Calculated properties

At the PET-OMat-S (machine-learned potential) level, AlCrMnVO$_6$ [R3] (remark: doubtful: the cell and its end members may not have kept one structure) shows an energy of mixing from VCr2AlO6 and VMn2AlO6 in the R3 structure of -10.64 meV/atom.